First-principles data

At the PET-MAD-S 1.6 (machine-learned potential) level, Ge₂RuTl₃Y₃ in P-62m, No. 189 (remark: without LO-TO splitting) shows an ω_max(Γ) of 189 cm^-1.
According to r²SCAN+D3(BJ), NbSBr2 in C2 has a volume of 26.3 A^3/atom.
According to r²SCAN0, BGaIn₂NP₃ in P1, No. 1 has a calculated minimum direct band gap of 1.563 eV.
According to DFT-PBEsol, CuGdSTe in R-3m, No. 166 has a volume of 23.1 A^3/atom.
According to PET-OMAD-S+D3(BJ) (machine-learned potential), Al₂Cl₂SSe in Pm, No. 6 (remark: without LO-TO splitting) has an ω_max(Γ) of 566 cm^-1.
According to SCAN+rVV10, AgAu₄Sc₅ in P4/mmm, No. 123 has an E_f of -0.94 eV per atom.
According to DFT (LDA), Sb₂Se₂Te in R3m, No. 160 has an E_f of -0.24 eV per atom.
According to PET-MAD-S 1.6+D3(BJ) (machine-learned potential), KBaAs in F-43m (on the lattice of KBaSb) has a Hill shear modulus of 8.90 GPa, a VRH-averaged elastic modulus E of 21.75 GPa, a c11 of 36.00 GPa, a c12 of 1.52 GPa, a c44 of 5.53 GPa and an isotropic Poisson ratio (VRH) of 0.222.